Simulation summary

1. Sn4HfS4Se6 (P3m1), on the lattice of Sn4GeS4Se6: HSE06+D3 computed smallest direct gap 1.811 eV, hole mass (harmonic mean over directions) 0.530 m_e
2. Sb$_6$SeS$_5$ (P1), at 0.5 GPa: rev-vdW-DF2 computed band gap 0.00 eV
3. Mn6Si (R-3m): LDA magnetic moment 0.51 μB per atom
4. TaAs (Pnma): PET-OMAD-S (machine-learned potential) volume 17.4 Å³ per atom
5. GaInAl2N4 (C2/m): HSE06 computed smallest direct gap 3.536 eV
6. AuIn$_3$Sb$_4$ (P4/mmm): HSE06 density of states within about 0.2 eV of the Fermi level 0.453 states/eV per atom
7. Sn$_5$MgTe$_6$ (C2/m): LDA (remark: doubtful: it includes the strain energy of another functional's geometry) formation energy -0.34 eV per atom
8. Pd$_9$Mn$_7$ (I4/mmm), +2.4% biaxial strain in the (110) plane, other dimensions held: PBEsol (remark: not the ground state) mean distance to the nearest neighbour 2.658 Å, shortest distance from Pd to its first shell of neighbours 2.634 Å, longest distance from Pd to its first shell of neighbours 3.319 Å